Relaxed structures from a DFT study of Hf on Al's site next to interstitial N in AlN (P63mc)

They can include metastable forms and reference structures, such as a clean host or a free molecule. Learned potentials proposed many of the starting structures, and made any amorphous part.

A periodic cell (Al149HfN151, charge +1, net moment 1 μB), relaxed in r2SCAN:
301
Lattice="15.5355 0 0 -7.7677 13.4541 0 0 0 14.9367" pbc="T T T"
Al 0.001 1.796 0.003
Al 3.107 1.794 0.001
Al 6.213 1.794 0.003
Al 12.442 1.866 0.007
Al -1.542 4.504 -0.001
Al 1.556 4.477 0.001
Al 4.658 4.476 0.001
Al 7.757 4.501 -0.001
Al -0.009 7.153 0
Al 3.106 7.156 0.001
Al 6.224 7.15 0.001
Al 1.51 9.796 0.009
Al 4.702 9.786 0.006
Al -0.064 12.549 0
Al -6.197 12.559 0.003
Al -3.125 12.559 0.002
Al 6.282 12.553 0.004
N 3.333 13.184 1.679
N 3.06 11.867 1.785
N -0.003 1.785 1.903
N 3.109 1.787 1.901
N 6.226 1.782 1.904
N 9.301 1.87 1.908
N 12.485 1.927 1.91
N -1.527 4.517 1.899
N 1.557 4.469 1.9
N 4.661 4.468 1.9
N 7.753 4.5 1.899
N 10.875 4.511 1.906
N -0.008 7.142 1.9
N 3.108 7.142 1.899
N 6.224 7.141 1.9
N -3.106 7.183 1.902
N 9.318 7.182 1.901
N 1.499 9.74 1.904
N 4.711 9.748 1.901
N -4.661 9.871 1.9
N -1.557 9.862 1.904
N 7.771 9.86 1.903
N 0.018 12.54 1.905
N 6.203 12.537 1.905
N -6.213 12.557 1.903
N -3.108 12.557 1.903
Al 1.554 0.896 2.492
Al 4.663 0.896 2.492
Al 7.784 0.898 2.502
Al 13.969 0.907 2.496
Al 0.002 3.585 2.491
Al 3.108 3.578 2.491
Al 6.214 3.581 2.491
Al 9.299 3.654 2.501
Al 12.463 3.681 2.507
Al -1.555 6.286 2.499
Al 1.55 6.258 2.491
Al 4.665 6.257 2.491
Al 7.773 6.278 2.498
Al 10.873 6.302 2.494
Al -0.044 8.904 2.506
Al 3.105 8.921 2.495
Al 6.256 8.908 2.505
Al -3.115 8.973 2.493
Al 9.328 8.972 2.492
Al 4.776 11.491 2.54
Al -4.661 11.66 2.494
Al -1.571 11.655 2.495
Al 7.784 11.653 2.496
Al 10.905 1.245 2.611
Al 1.411 11.471 2.561
N 1.552 0.896 4.39
N 4.662 0.896 4.39
N 7.776 0.896 4.401
N 10.875 0.935 4.439
N 13.972 0.897 4.398
N -0.003 3.587 4.391
N 3.107 3.583 4.391
N 6.217 3.586 4.391
N 9.321 3.6 4.401
N 12.43 3.607 4.406
N -1.556 6.283 4.397
N 1.551 6.273 4.391
N 4.662 6.272 4.391
N 7.77 6.28 4.396
N 10.874 6.289 4.393
N -3.11 8.973 4.391
N -0.007 8.962 4.404
N 3.105 8.963 4.397
N 6.219 8.962 4.403
N 9.322 8.973 4.391
N 1.543 11.648 4.412
N -4.662 11.661 4.392
N -1.552 11.661 4.393
N 4.658 11.652 4.395
N 7.763 11.66 4.394
Al 0.002 1.795 4.979
Al 3.107 1.792 4.981
Al 6.211 1.794 4.981
Al 9.304 1.815 5.02
Al 12.448 1.818 5.021
Al -1.545 4.494 4.992
Al 1.555 4.479 4.981
Al 4.66 4.479 4.981
Al 7.761 4.491 4.989
Al 10.874 4.502 4.992
Al -3.108 7.182 4.986
Al 0 7.167 4.991
Al 3.107 7.162 4.982
Al 6.214 7.166 4.989
Al 9.321 7.181 4.985
Al 1.551 9.844 5.008
Al 4.66 9.847 5.001
Al -4.662 9.868 4.983
Al -1.559 9.865 4.987
Al 7.771 9.865 4.986
Al -6.214 12.559 4.982
Al -3.11 12.558 4.982
Al -0.01 12.561 5.002
Al 3.103 12.564 4.981
Al 6.217 12.561 4.992
N 0.001 1.794 6.877
N 3.107 1.792 6.879
N 6.212 1.794 6.878
N 9.319 1.799 6.908
N 12.43 1.8 6.907
N -1.55 4.487 6.886
N 1.554 4.482 6.88
N 4.66 4.481 6.88
N 7.764 4.486 6.883
N 10.874 4.492 6.886
N -3.107 7.178 6.883
N 0.002 7.173 6.885
N 3.107 7.17 6.879
N 6.212 7.173 6.884
N 9.32 7.178 6.882
N -4.662 9.868 6.881
N -1.556 9.867 6.882
N 1.553 9.866 6.899
N 4.659 9.868 6.894
N 7.768 9.866 6.881
N -6.216 12.558 6.879
N -3.108 12.558 6.879
N 0.001 12.556 6.896
N 3.106 12.56 6.883
N 6.208 12.556 6.89
Al 1.554 0.897 7.469
Al 4.658 0.897 7.47
Al 7.758 0.9 7.476
Al 10.874 0.897 7.487
Al 13.99 0.9 7.473
Al 0.002 3.587 7.472
Al 3.107 3.585 7.47
Al 6.211 3.587 7.471
Al 9.319 3.601 7.477
Al 12.429 3.602 7.476
Al -1.555 6.281 7.473
Al 1.554 6.273 7.471
Al 4.66 6.273 7.471
Al 7.768 6.28 7.472
Al 10.874 6.286 7.474
Al -3.11 8.971 7.473
Al -0.008 8.965 7.472
Al 3.107 8.958 7.473
Al 6.22 8.965 7.469
Al 9.322 8.971 7.472
Al -4.662 11.661 7.469
Al -1.561 11.658 7.472
Al 1.556 11.662 7.486
Al 4.656 11.662 7.485
Al 7.771 11.658 7.468
N 1.554 0.897 9.368
N 4.659 0.897 9.369
N 7.758 0.9 9.366
N 10.874 0.89 9.401
N 13.99 0.9 9.364
N 0.001 3.587 9.369
N 3.107 3.586 9.369
N 6.213 3.587 9.369
N 9.321 3.598 9.368
N 12.428 3.598 9.368
N -1.556 6.28 9.368
N 1.554 6.275 9.369
N 4.66 6.275 9.369
N 7.769 6.28 9.368
N 10.874 6.283 9.37
N -3.109 8.971 9.37
N -0.007 8.966 9.366
N 3.107 8.959 9.365
N 6.22 8.965 9.364
N 9.322 8.97 9.369
N -4.661 11.66 9.366
N -1.56 11.657 9.366
N 1.559 11.663 9.4
N 4.654 11.663 9.401
N 7.772 11.658 9.363
Al 9.304 1.808 9.941
Al 12.445 1.808 9.941
Al 1.551 9.846 9.943
Al 4.663 9.845 9.942
Al -0.019 12.564 9.945
Al 6.232 12.565 9.943
Al 0.006 1.797 9.961
Al 3.106 1.793 9.959
Al 6.207 1.797 9.961
Al -1.55 4.489 9.957
Al 1.554 4.482 9.959
Al 4.659 4.482 9.959
Al 7.763 4.489 9.957
Al 10.874 4.492 9.958
Al -3.108 7.178 9.958
Al -0.001 7.17 9.955
Al 3.107 7.165 9.96
Al 6.215 7.169 9.954
Al 9.321 7.177 9.958
Al -4.661 9.867 9.958
Al -1.558 9.865 9.957
Al 7.771 9.865 9.956
Al -6.211 12.558 9.955
Al -3.112 12.558 9.956
Al 3.107 12.557 9.998
N 9.293 1.817 11.829
N 12.454 1.817 11.829
N 1.548 9.834 11.836
N 4.666 9.832 11.835
N -0.029 12.568 11.837
N 6.244 12.568 11.836
N 0.003 1.795 11.862
N 3.106 1.793 11.859
N 6.209 1.795 11.862
N -1.546 4.49 11.852
N 1.555 4.481 11.858
N 4.659 4.48 11.858
N 7.76 4.49 11.854
N 10.874 4.49 11.857
N -3.107 7.178 11.856
N 0 7.166 11.851
N 3.107 7.166 11.86
N 6.214 7.165 11.851
N 9.32 7.177 11.856
N -4.661 9.868 11.857
N -1.555 9.866 11.857
N 7.768 9.866 11.856
N -6.208 12.56 11.854
N -3.114 12.56 11.855
N 3.109 12.553 11.987
Al 1.556 0.897 12.448
Al 4.657 0.897 12.448
Al 7.762 0.903 12.442
Al 13.986 0.904 12.443
Al 10.873 0.993 12.374
Al 0.001 3.59 12.447
Al 3.107 3.585 12.447
Al 6.212 3.589 12.447
Al 9.313 3.608 12.442
Al 12.437 3.609 12.442
Al -1.555 6.28 12.443
Al 1.551 6.271 12.446
Al 4.662 6.271 12.446
Al 7.769 6.279 12.443
Al 10.875 6.285 12.447
Al -0.013 8.949 12.441
Al 6.228 8.948 12.44
Al -3.111 8.969 12.447
Al 3.106 8.955 12.44
Al 9.324 8.968 12.446
Al 1.473 11.613 12.38
Al 4.742 11.611 12.37
Al -4.661 11.66 12.446
Al -1.574 11.658 12.444
Al 7.788 11.658 12.444
N 10.872 1.106 14.238
N 1.552 0.896 14.35
N -0.001 3.586 14.349
N 3.107 3.583 14.347
N 6.215 3.585 14.35
N 9.308 3.633 14.341
N 12.443 3.636 14.338
N -1.559 6.282 14.34
N 1.551 6.271 14.347
N 4.662 6.27 14.348
N 7.773 6.28 14.341
N 10.875 6.292 14.346
N -0.029 8.932 14.337
N 6.244 8.929 14.337
N -3.114 8.969 14.346
N 3.106 8.968 14.35
N 9.327 8.968 14.345
N 4.843 11.548 14.264
N 1.377 11.557 14.269
N -4.661 11.659 14.346
N -1.592 11.654 14.347
N 7.806 11.654 14.346
N 4.662 0.897 14.35
N 7.781 0.893 14.355
N 13.966 0.893 14.356
Hf 3.127 12.53 14.681
Al 9.307 1.863 14.934
Al 10.876 4.507 14.933
Al -3.107 7.179 14.935
Al 9.321 7.179 14.935
Al -4.661 9.867 14.935
Al -1.564 9.856 14.934
Al 7.779 9.856 14.934

A periodic cell (Al149HfN151), relaxed in r2SCAN:
301
Lattice="15.5355 0 0 -7.7677 13.4541 0 0 0 14.9367" pbc="T T T"
Al 0.002 1.796 0.008
Al 3.105 1.796 0.003
Al 6.21 1.796 0.004
Al 9.3 1.857 0
Al 12.448 1.858 0.021
Al -1.544 4.501 0.002
Al 1.556 4.483 0.004
Al 4.657 4.484 0.003
Al 7.756 4.501 0.002
Al -3.107 7.175 -0.001
Al -0.01 7.158 0.002
Al 3.106 7.172 0.008
Al 6.224 7.16 0.005
Al 9.322 7.176 -0.001
Al 1.507 9.816 0.021
Al 4.704 9.801 0.025
Al -4.661 9.864 -0.001
Al 7.782 9.857 0
Al -0.066 12.543 0
Al -6.197 12.555 0.005
Al -3.127 12.558 0.002
Al 6.291 12.551 0.025
N 2.937 11.793 1.792
N 3.683 13.085 1.793
N 0.008 1.793 1.904
N 3.111 1.795 1.902
N 6.219 1.791 1.905
N 9.309 1.832 1.904
N 12.503 1.94 1.909
N -1.528 4.517 1.9
N 1.559 4.481 1.902
N 4.661 4.48 1.902
N 7.76 4.49 1.902
N 10.874 4.502 1.906
N -0.016 7.136 1.9
N 6.231 7.147 1.903
N -3.108 7.176 1.903
N 3.111 7.168 1.904
N 9.323 7.172 1.901
N 1.464 9.728 1.909
N 4.742 9.784 1.906
N 7.798 9.848 1.902
N -4.657 9.865 1.901
N -1.57 9.858 1.906
N -0.039 12.548 1.904
N 6.326 12.527 1.906
N -6.182 12.556 1.903
N -3.116 12.56 1.902
Al 1.557 0.894 2.49
Al 4.66 0.898 2.492
Al 7.773 0.893 2.499
Al 13.975 0.883 2.48
Al 0.003 3.587 2.49
Al 3.108 3.586 2.491
Al 6.212 3.587 2.492
Al 9.309 3.624 2.498
Al 12.462 3.671 2.509
Al -1.557 6.28 2.501
Al 1.555 6.275 2.49
Al 4.664 6.276 2.49
Al 7.774 6.274 2.497
Al 10.873 6.289 2.495
Al -0.056 8.897 2.509
Al 6.26 8.932 2.503
Al -3.118 8.965 2.495
Al 3.115 8.981 2.48
Al 9.336 8.96 2.494
Al 4.718 11.627 2.465
Al 7.822 11.638 2.504
Al -4.654 11.656 2.497
Al -1.592 11.652 2.498
Al 10.929 1.151 2.557
Al 1.36 11.485 2.557
N 1.554 0.895 4.391
N 4.659 0.897 4.392
N 7.766 0.897 4.401
N 10.865 0.934 4.421
N 13.975 0.896 4.39
N -0.001 3.589 4.392
N 3.107 3.587 4.391
N 6.213 3.589 4.392
N 9.318 3.597 4.398
N 12.43 3.608 4.409
N -1.558 6.28 4.4
N 1.551 6.278 4.392
N 4.662 6.278 4.391
N 7.771 6.278 4.397
N 10.874 6.283 4.395
N -3.112 8.967 4.395
N -0.017 8.957 4.409
N 3.104 8.975 4.39
N 6.227 8.962 4.404
N 9.327 8.965 4.394
N 1.516 11.649 4.421
N -4.659 11.657 4.397
N -1.564 11.658 4.398
N 4.659 11.66 4.375
N 7.78 11.652 4.404
Al -0.002 1.792 4.972
Al 3.104 1.795 4.98
Al 6.208 1.797 4.981
Al 9.307 1.808 5.004
Al 12.439 1.808 4.998
Al -1.547 4.49 4.992
Al 1.554 4.484 4.979
Al 4.658 4.486 4.98
Al 7.762 4.489 4.986
Al 10.872 4.494 4.99
Al -3.11 7.176 4.987
Al -0.002 7.166 4.992
Al 3.107 7.177 4.972
Al 6.215 7.172 4.985
Al 9.321 7.176 4.986
Al 1.546 9.849 4.998
Al -4.662 9.865 4.986
Al -1.563 9.863 4.99
Al 4.663 9.868 4.968
Al 7.775 9.861 4.988
Al -6.211 12.558 4.985
Al -3.114 12.559 4.986
Al -0.02 12.562 5.004
Al 3.101 12.56 4.951
Al 6.213 12.553 4.968
N 0 1.795 6.874
N 3.105 1.795 6.879
N 6.208 1.797 6.879
N 9.315 1.798 6.898
N 12.428 1.798 6.893
N -1.551 4.486 6.887
N 1.553 4.484 6.879
N 4.658 4.485 6.879
N 7.763 4.486 6.883
N 10.871 4.489 6.886
N -3.109 7.176 6.885
N -0.001 7.172 6.887
N 3.106 7.174 6.874
N 6.212 7.173 6.883
N 9.32 7.176 6.884
N -4.662 9.866 6.884
N -1.559 9.867 6.886
N 1.549 9.864 6.893
N 4.66 9.869 6.877
N 7.771 9.864 6.884
N -6.213 12.56 6.883
N -3.111 12.56 6.883
N -0.008 12.56 6.898
N 3.102 12.56 6.867
N 6.211 12.555 6.877
Al 1.552 0.899 7.467
Al 4.656 0.899 7.471
Al 7.757 0.902 7.474
Al 10.872 0.894 7.472
Al 13.986 0.896 7.462
Al 0.002 3.586 7.469
Al 3.106 3.588 7.469
Al 6.209 3.59 7.471
Al 9.318 3.596 7.474
Al 12.428 3.594 7.471
Al -1.555 6.279 7.474
Al 1.555 6.277 7.469
Al 4.657 6.278 7.467
Al 7.766 6.28 7.471
Al 10.873 6.281 7.474
Al -3.111 8.969 7.474
Al -0.007 8.966 7.471
Al 3.109 8.965 7.462
Al 6.214 8.969 7.461
Al 9.321 8.969 7.473
Al -4.663 11.66 7.471
Al -1.563 11.659 7.474
Al 1.554 11.663 7.472
Al 4.654 11.663 7.465
Al 7.768 11.66 7.461
N 1.553 0.899 9.367
N 4.657 0.899 9.37
N 7.758 0.902 9.366
N 10.872 0.892 9.385
N 13.987 0.899 9.358
N 0.001 3.587 9.368
N 3.106 3.588 9.369
N 6.211 3.589 9.37
N 9.319 3.596 9.368
N 12.427 3.594 9.366
N -1.556 6.279 9.369
N 1.554 6.277 9.368
N 4.658 6.278 9.367
N 7.767 6.28 9.368
N 10.873 6.281 9.371
N -3.11 8.969 9.371
N -0.007 8.966 9.365
N 3.107 8.963 9.358
N 6.216 8.967 9.36
N 9.322 8.969 9.37
N -4.662 11.659 9.368
N -1.562 11.658 9.368
N 1.556 11.664 9.385
N 4.654 11.664 9.381
N 7.77 11.659 9.36
Al 9.308 1.803 9.944
Al 12.439 1.801 9.942
Al 1.552 9.853 9.942
Al 4.661 9.854 9.941
Al -0.015 12.563 9.944
Al 6.225 12.563 9.941
Al 0.001 1.795 9.959
Al 3.104 1.795 9.959
Al 6.207 1.798 9.962
Al -1.552 4.486 9.955
Al 1.553 4.484 9.959
Al 4.657 4.486 9.959
Al 7.763 4.488 9.957
Al 10.874 4.488 9.958
Al -3.109 7.176 9.959
Al -0.001 7.172 9.955
Al 3.106 7.173 9.959
Al 6.212 7.174 9.953
Al 9.32 7.176 9.958
Al -4.662 9.867 9.958
Al -1.558 9.865 9.958
Al 7.768 9.866 9.951
Al -6.214 12.559 9.953
Al -3.113 12.559 9.957
Al 3.105 12.557 9.986
N 9.298 1.812 11.835
N 12.447 1.81 11.833
N 6.213 7.169 11.85
N 1.548 9.842 11.833
N 4.664 9.842 11.835
N -6.209 12.56 11.85
N -0.027 12.567 11.835
N 6.236 12.565 11.835
N 0.001 1.795 11.86
N 3.105 1.795 11.859
N 6.208 1.797 11.862
N -1.548 4.488 11.851
N 1.554 4.484 11.858
N 4.658 4.485 11.859
N 7.76 4.489 11.854
N 10.873 4.487 11.855
N -3.108 7.176 11.856
N -0.001 7.168 11.851
N 3.106 7.173 11.86
N 9.32 7.175 11.856
N -4.661 9.867 11.856
N -1.557 9.866 11.855
N 7.769 9.865 11.85
N -3.115 12.561 11.854
N 3.107 12.557 11.947
Al 1.554 0.896 12.448
Al 4.655 0.898 12.449
Al 7.761 0.9 12.443
Al 13.983 0.899 12.448
Al 10.873 0.969 12.397
Al 0 3.589 12.448
Al 3.105 3.588 12.449
Al 6.21 3.591 12.449
Al 9.313 3.603 12.444
Al 12.435 3.602 12.443
Al -1.555 6.279 12.444
Al 1.552 6.277 12.448
Al 4.66 6.278 12.448
Al 7.766 6.28 12.445
Al 10.874 6.282 12.447
Al -3.111 8.968 12.447
Al -0.01 8.956 12.443
Al 3.105 8.966 12.448
Al 6.223 8.956 12.442
Al 9.322 8.968 12.445
Al 1.489 11.625 12.397
Al 4.721 11.625 12.391
Al -4.663 11.66 12.445
Al -1.572 11.658 12.444
Al 7.783 11.658 12.442
N 1.554 0.896 14.349
N 4.658 0.898 14.35
N 10.868 1.096 14.269
N 0.001 3.588 14.349
N 3.107 3.587 14.348
N 6.212 3.588 14.35
N 9.305 3.63 14.343
N 12.443 3.631 14.336
N -1.558 6.281 14.339
N 1.553 6.276 14.349
N 4.661 6.278 14.349
N 7.771 6.28 14.342
N 10.875 6.287 14.345
N -0.031 8.934 14.336
N 6.245 8.936 14.335
N -3.115 8.965 14.345
N 9.33 8.964 14.342
N 1.377 11.565 14.269
N 4.828 11.563 14.278
N 7.811 11.65 14.335
N -4.661 11.656 14.342
N -1.599 11.652 14.343
N 7.772 0.894 14.353
N 13.973 0.894 14.355
N 3.105 8.977 14.355
Hf 3.133 12.541 14.819
Al 10.878 4.499 14.935
Al -1.565 9.855 14.935

A periodic cell (Al149HfN151, charge -2), relaxed in r2SCAN:
301
Lattice="15.5355 0 0 -7.7677 13.4541 0 0 0 14.9367" pbc="T T T"
Al 0.003 1.792 0.002
Al 6.211 1.795 -0.001
Al 9.318 1.792 0.014
Al 12.429 1.792 0.016
Al -1.548 4.482 0.009
Al 1.557 4.482 -0.001
Al 0.004 7.171 0.009
Al 3.11 7.173 0.002
Al 1.555 9.866 0.016
Al 4.655 9.867 0.015
Al -0.001 12.56 0.014
Al 3.105 12.558 0.013
Al 6.211 12.561 0.015
N 0 1.793 1.9
N 3.107 1.794 1.895
N 6.212 1.794 1.898
N 9.32 1.793 1.91
N 12.426 1.792 1.91
N -1.551 4.481 1.903
N 1.556 4.483 1.897
N 4.66 4.484 1.895
N 7.764 4.482 1.887
N 10.873 4.483 1.888
N -3.105 7.174 1.87
N 0.004 7.174 1.903
N 3.107 7.175 1.9
N 6.209 7.176 1.887
N 9.317 7.175 1.868
N -4.663 9.869 1.868
N -1.554 9.867 1.888
N 1.553 9.868 1.91
N 4.656 9.868 1.909
N 7.761 9.869 1.872
N -6.218 12.561 1.887
N -3.107 12.561 1.887
N 0 12.558 1.91
N 3.104 12.558 1.909
N 6.209 12.559 1.909
Al 1.554 0.893 2.488
Al 4.659 0.894 2.489
Al 7.764 0.898 2.498
Al 10.872 0.898 2.501
Al 13.981 0.897 2.499
Al 0.002 3.586 2.491
Al 3.109 3.586 2.49
Al 6.215 3.589 2.489
Al 9.321 3.595 2.49
Al 12.421 3.592 2.493
Al -1.558 6.28 2.483
Al 1.555 6.277 2.491
Al 4.664 6.279 2.488
Al 7.765 6.279 2.469
Al 10.874 6.284 2.473
Al -3.113 8.966 2.473
Al -0.008 8.972 2.493
Al 3.106 8.968 2.499
Al 6.22 8.971 2.485
Al 9.316 8.972 2.461
Al -4.663 11.661 2.469
Al -1.56 11.656 2.49
Al 1.551 11.661 2.501
Al 4.658 11.661 2.5
Al 7.769 11.653 2.485
N 7.748 6.269 4.35
N 9.314 8.973 4.34
N -4.663 11.681 4.35
N 1.553 0.899 4.384
N 4.661 0.899 4.386
N 7.765 0.898 4.393
N 10.872 0.897 4.394
N 13.98 0.899 4.394
N 0.005 3.583 4.386
N 3.109 3.586 4.388
N 6.212 3.586 4.386
N 9.321 3.593 4.385
N 12.421 3.591 4.387
N -1.543 6.272 4.374
N 1.56 6.275 4.385
N 4.658 6.277 4.384
N 10.876 6.286 4.361
N -3.113 8.964 4.361
N -0.007 8.973 4.387
N 3.104 8.969 4.394
N 6.216 8.972 4.382
N -1.559 11.656 4.385
N 1.552 11.661 4.394
N 4.656 11.662 4.393
N 7.766 11.656 4.382
Al 9.305 7.18 4.948
Al -4.673 9.877 4.948
Al 0.001 1.79 4.982
Al 3.107 1.79 4.98
Al 6.212 1.795 4.983
Al 9.32 1.803 4.984
Al 12.424 1.801 4.986
Al -1.556 4.478 4.969
Al 1.555 4.483 4.98
Al 4.663 4.486 4.98
Al 7.769 4.491 4.978
Al 10.87 4.511 5.004
Al -3.105 7.174 4.989
Al 0.004 7.18 4.969
Al 3.11 7.175 4.982
Al 6.217 7.179 4.975
Al -1.579 9.856 5.004
Al 1.545 9.866 4.986
Al 4.666 9.865 4.984
Al 7.786 9.855 5.007
Al -6.216 12.552 4.975
Al -3.113 12.552 4.978
Al -0.009 12.553 4.984
Al 3.104 12.558 4.988
Al 6.217 12.552 4.984
N 9.233 7.152 6.784
N -4.685 9.953 6.784
N 0.002 1.788 6.878
N 3.107 1.793 6.879
N 6.212 1.795 6.881
N 9.321 1.795 6.877
N 12.423 1.797 6.881
N -1.54 4.451 6.863
N 1.559 4.481 6.88
N 4.66 4.484 6.879
N 7.758 4.473 6.875
N 10.869 4.513 6.886
N -3.037 7.134 6.859
N 0.036 7.179 6.863
N 3.113 7.176 6.878
N 6.192 7.181 6.87
N -1.582 9.856 6.886
N 1.548 9.868 6.881
N 4.655 9.871 6.877
N 7.779 9.859 6.888
N -6.231 12.573 6.87
N -3.102 12.57 6.875
N -0.002 12.556 6.877
N 3.103 12.559 6.885
N 6.207 12.558 6.877
Al -1.505 6.25 7.404
Al 7.754 6.282 7.448
Al -4.671 11.669 7.448
Al 1.552 0.891 7.472
Al 4.663 0.893 7.473
Al 7.767 0.896 7.465
Al 10.871 0.902 7.471
Al 13.978 0.897 7.465
Al 0.007 3.574 7.468
Al 3.113 3.584 7.47
Al 6.218 3.587 7.473
Al 9.333 3.604 7.476
Al 12.409 3.608 7.471
Al 1.568 6.278 7.468
Al 4.665 6.282 7.472
Al -0.028 8.975 7.471
Al 3.105 8.972 7.465
Al 6.231 8.979 7.476
Al -1.562 11.641 7.476
Al 7.767 11.64 7.476
Al 1.547 11.66 7.471
Al 4.659 11.66 7.47
Al 10.814 6.412 7.571
Al 9.415 8.914 7.61
Al -3.253 8.954 7.571
N 10.844 8.09 8.635
N -1.415 6.198 9.301
N 7.771 6.295 9.345
N -4.674 11.648 9.345
N 1.56 0.886 9.372
N 4.662 0.89 9.373
N 7.764 0.898 9.365
N 10.874 0.888 9.378
N 13.983 0.903 9.366
N 9.288 3.503 9.375
N 12.462 3.525 9.378
N 0.029 3.558 9.37
N 3.12 3.58 9.37
N 6.221 3.589 9.373
N 1.594 6.267 9.37
N 4.673 6.277 9.372
N 0.07 8.971 9.378
N 3.101 8.965 9.366
N 6.122 8.986 9.375
N -1.498 11.731 9.375
N 1.56 11.665 9.378
N 4.644 11.669 9.377
N 7.706 11.731 9.375
N 10.775 5.934 9.459
N 9.018 9.143 9.516
N -2.86 9.227 9.459
Hf -3.172 7.213 9.82
Al 9.4 7.275 9.826
Al -4.708 9.747 9.826
Al -1.528 4.438 9.95
Al 7.794 4.506 9.942
Al 0.053 7.176 9.95
Al 6.237 7.196 9.945
Al -6.222 12.526 9.945
Al -3.113 12.523 9.942
Al 0.011 1.773 9.958
Al 3.111 1.782 9.953
Al 6.214 1.793 9.955
Al 9.303 1.758 9.967
Al 12.44 1.763 9.965
Al 10.862 4.28 10.029
Al 1.568 4.475 9.953
Al 4.673 4.486 9.953
Al 3.13 7.175 9.958
Al 1.585 9.87 9.965
Al 4.617 9.875 9.966
Al -1.383 9.978 10.029
Al 7.58 9.974 10.033
Al 0.022 12.59 9.967
Al 3.104 12.559 9.968
Al 6.185 12.59 9.966
N 9.332 7.181 11.816
N -4.66 9.853 11.816
N 0 1.788 11.863
N 3.108 1.792 11.856
N 6.216 1.792 11.86
N 9.317 1.777 11.872
N 12.43 1.781 11.87
N 10.877 4.416 11.923
N -1.549 4.477 11.858
N 1.559 4.481 11.858
N 4.662 4.484 11.856
N 7.774 4.484 11.853
N -3.108 7.175 11.925
N 0.009 7.174 11.858
N 3.111 7.177 11.863
N 6.212 7.184 11.855
N -1.494 9.898 11.923
N 1.565 9.87 11.87
N 4.637 9.875 11.871
N 7.691 9.91 11.929
N -6.223 12.554 11.855
N -3.104 12.551 11.853
N 0.012 12.568 11.872
N 3.103 12.559 11.871
N 6.194 12.572 11.871
Al 1.558 0.888 12.44
Al 4.66 0.889 12.436
Al 0.007 3.582 12.447
Al 3.113 3.584 12.443
Al 6.22 3.591 12.436
Al 1.561 6.274 12.447
Al 4.67 6.279 12.44
Al 7.787 6.294 12.406
Al 10.845 6.255 12.42
Al -3.102 9.006 12.42
Al 9.299 8.981 12.361
Al -4.665 11.635 12.406
Al 7.765 0.898 12.46
Al 10.873 0.894 12.461
Al 13.981 0.898 12.461
Al 9.306 3.568 12.468
Al 12.441 3.569 12.473
Al -1.541 6.271 12.457
Al 0.022 8.967 12.473
Al 3.105 8.968 12.461
Al 6.184 8.97 12.469
Al -1.545 11.682 12.468
Al 1.554 11.662 12.461
Al 4.654 11.663 12.461
Al 7.751 11.685 12.469
N 1.555 0.9 14.342
N 4.66 0.898 14.34
N 0.004 3.585 14.348
N 3.109 3.586 14.344
N 6.212 3.586 14.34
N 1.557 6.275 14.348
N 4.658 6.275 14.342
N 7.764 6.278 14.324
N 10.868 6.269 14.332
N -3.103 8.979 14.332
N 9.313 8.974 14.306
N -4.663 11.662 14.324
N 7.766 0.897 14.359
N 10.874 0.897 14.361
N 13.981 0.899 14.359
N 9.311 3.577 14.361
N 12.44 3.58 14.366
N -1.543 6.272 14.351
N 0.011 8.962 14.366
N 3.104 8.968 14.359
N 6.194 8.965 14.361
N -1.55 11.673 14.361
N 1.552 11.66 14.361
N 4.657 11.662 14.361
N 7.76 11.679 14.361
Al 3.108 1.792 14.931
Al 4.662 4.484 14.931
Al 7.764 4.49 14.927
Al 10.872 4.484 14.927
Al -3.113 7.178 14.903
Al 6.215 7.172 14.927
Al 9.319 7.184 14.902
Al -4.669 9.863 14.902
Al -1.555 9.868 14.927
Al 7.766 9.867 14.907
Al -6.211 12.557 14.927
Al -3.114 12.557 14.927
